Calculated properties

[r2SCAN] Ag₂ZnSnSe₃S (Cm, No. 8) (remark: doubtful: the gap is so narrow that the bands may be inverted): hole effective mass (harmonic mean over directions) = 0.138 m₀
[HSE06] CuAgCd₂Ga₂Se₆ (P1, No. 1) (remark: doubtful): hole effective mass (harmonic mean over directions) = 0.271 m₀
[HSE06] Y3TaSe7 (Cmcm) (remark: doubtful): hole effective mass (harmonic mean over directions) = 0.641 m₀
[PBEsol] RbKAuP (P21/m): hole effective mass (harmonic mean over directions) = 1.363 m₀, G_Hill = 10.18 GPa, Hill Young's modulus EH = 26.62 GPa, isotropic Poisson ratio (VRH) = 0.308, polycrystalline longitudinal sound velocity = 2.683 km s⁻¹, transverse wave speed cT in a polycrystalline solid = 1.413 km s⁻¹
[SCAN] La₂S₂HF (P6̄m2, No. 187): hole effective mass (harmonic mean over directions) = 1.036 m₀
[r2SCAN+D3(BJ)] YTiBr2Cl4 (P1) (remark: doubtful): hole effective mass (harmonic mean over directions) = 6.249 m₀
[PBEsol] TlGeGaF₆ (P3, No. 143) (remark: doubtful): hole effective mass (harmonic mean over directions) = 4.757 m₀
[PBEsol] Ba₂TlNbO₆ (I4/m, No. 87) (remark: doubtful): hole effective mass (harmonic mean over directions) = 0.806 m₀
[mTASK] RbYSeTe (R3m, No. 160): hole effective mass (harmonic mean over directions) = 0.546 m₀
[SCAN] SrZrP2O8 (P-3m1): hole effective mass (harmonic mean over directions) = 2.223 m₀
[PBEsol] ordered KNa₀.₅Li₀.₅ZnO₂ (Cm, No. 8) (remark: doubtful): hole effective mass (harmonic mean over directions) = 1.244 m₀
[TASK] YInAl₂N₄ (I4̄, No. 82) (remark: doubtful): hole effective mass (harmonic mean over directions) = 1.347 m₀
[SOGGA11] ZnIn₂SnP₄ (I4̄2m, No. 121): hole effective mass (harmonic mean over directions) = 0.122 m₀
[r2SCAN] Sr4Mg4Si3Ge (Pm) (remark: doubtful: the gap is so narrow that the bands may be inverted): hole effective mass (harmonic mean over directions) = 0.249 m₀
[r2SCAN] Sc3In2N5 (C2/m) (remark: doubtful): hole effective mass (harmonic mean over directions) = 0.831 m₀
[LDA (VWN)] ScGaO₃ (R32, No. 155) (remark: doubtful): hole effective mass (harmonic mean over directions) = 1.391 m₀
[LDA] ordered InSi₀.₅Ge₀.₅O₃ (P31m, No. 157): hole effective mass (harmonic mean over directions) = 0.919 m₀, G_Hill = 50.01 GPa, Hill Young's modulus EH = 131.8 GPa, highest Gamma-point phonon wavenumber of the calculated cell = 849.8 1/cm, InGeO₃–InSiO₃ mixing energy (P3̄1m endmembers as reference) = -13.44 meV per atom, isotropic Poisson ratio (VRH) = 0.318
[PBEsol] Mg₄BeSe₂Te₃ (Imm2, No. 44) (remark: doubtful): hole effective mass (harmonic mean over directions) = 0.480 m₀
[r2SCAN] SiSe₂ (silicon diselenide) (I4̄2d, No. 122) (remark: doubtful): hole effective mass (harmonic mean over directions) = 0.967 m₀
[r2SCAN+SOC] InAlTe3 (Cc): hole effective mass (harmonic mean over directions) = 0.337 m₀
[r2SCAN+SOC] LiCdAlS₃ (Cm, No. 8): hole effective mass (harmonic mean over directions) = 1.170 m₀
[r2SCAN] KMgAuSe₂ (P2/c, No. 13) (remark: doubtful): hole effective mass (harmonic mean over directions) = 0.932 m₀
[HSE06] Tl₂Ga₂AlAs₅ (I4̄m2, No. 119) (remark: doubtful: the gap is so narrow that the bands may be inverted): hole effective mass (harmonic mean over directions) = 0.037 m₀
[r2SCAN] K2ScInI4Br2 (P-1): hole effective mass (harmonic mean over directions) = 0.888 m₀
[BEEF-vdW] ordered Rb₃Au₂Br₀.₅Cl₀.₅ (I4/mmm, No. 139): hole effective mass (harmonic mean over directions) = 0.413 m₀, G_Hill = 7.01 GPa, Hill Young's modulus EH = 17.70 GPa, c11 = 21.26 GPa, c12 = 9.65 GPa
[r2SCAN+rVV10] ScAlSi₂O₇ (C2, No. 5): hole effective mass (harmonic mean over directions) = 2.439 m₀
[SG4] MgGa₂O₄ (magnesium gallate) (Cmcm, No. 63) (remark: doubtful): hole effective mass (harmonic mean over directions) = 1.548 m₀
[r2SCAN+D3(BJ)-ATM] SrCaSn3O8 (Cm): hole effective mass (harmonic mean over directions) = 5.649 m₀, highest Gamma-point phonon wavenumber of the calculated cell = 630.9 1/cm, Ca₂Sn₃O₈–Sr₂Sn₃O₈ mixing energy (C2/m endmembers as reference) = 5.681 meV per atom
[r2SCAN+D3(BJ)-ATM] NaScAg2Cl6 (R3) (remark: doubtful): hole effective mass (harmonic mean over directions) = 2.977 m₀
[r2SCAN+D3(BJ)] ordered AlTe₀.₂₅Se₀.₅S₀.₂₅ (Pm, No. 6): hole effective mass (harmonic mean over directions) = 0.532 m₀
[LDA] In5GaP6 (P3m1) (remark: doubtful: the gap is so narrow that the bands may be inverted): hole effective mass (harmonic mean over directions) = 0.089 m₀
[HISS] Mg₆S₂Te₃Se (P1, No. 1) (remark: doubtful): hole effective mass (harmonic mean over directions) = 0.785 m₀